Task: estimate the ωB97X-D3(BJ) result for gaseous SO(OH)2⁻ (doublet, in loosely held pieces, anion of: sulfurous acid).
Answer: shortest S-O distance 1.508 Å and shortest O-H distance 0.971 Å